Simulation summary

When green phase Y211 (on the HSE06+D3 structure) is calculated with HSE06 hybrid DFT, the ion-clamped dielectric constant is 4.21.
In the lab, CdSnP2 (I-42d) shows an electronic permittivity of 10 (chalcopyrite, 300 K, unpolarized, infrared). When chalcopyrite CdSnP2 in I-42d is calculated with DFT-LDA, the ion-clamped dielectric constant is 13.5.